Computed values

face-centered cubic Ir, neutral single vacancy
functional: r²SCAN with the RPA's correction
RPA-corrected iridium vacancy formation energy: 1.94 eV